First-principles data

Q: What does r²SCAN + transition-state theory with r²SCAN vibrations give for the Ni adatom on Ni/Si-terminated δ-Ni2Si(101) (unreconstructed surface, lowest-energy termination) (remark: this method missed its lab check on pure metals' adatoms; a lower path may exist; may include the magnetism of the slab's underside; uses lower magnetic states in which it wasn't relaxed)?
A: The log10 of the defect's own diffusion coefficient in cm²/s at 300 °C (across [010]) is -11.8, the log10 of the surface mass-transport diffusivity δD in cm³/s at 100 °C (across [010], stoichiometric crystal) is -34.2, the log10 of the surface mass-transport diffusivity δD in cm³/s at 300 °C (across [010], stoichiometric crystal) is -25.3 and the log10 of the surface mass-transport diffusivity δD in cm³/s at 400 °C (across [010], stoichiometric crystal) is -22.9.

Task: estimate the r²SCAN + transition-state theory with r²SCAN vibrations result for a vacant Si site on the Si-terminated (112) facet of MoSi₂ in the C11b structure (surface atoms displaced to the lowest-energy structure found in the as-cut cell) (remark: this method missed its lab check on pure metals' adatoms; may depend on the cell's size; this form of the face wouldn't be stable in equilibrium).
Answer: log10 of the defect's own diffusion coefficient in cm²/s at 300 °C (across [11-1]) -4.6